Computed values

* Na₂H₂P₂O₆·6H₂O (C2/c): r²SCAN+rVV10 average electron effective mass 0.81 m0
* Cr1 O4 Zn1 (C2/m): r2SCAN average electron effective mass 4.00 m0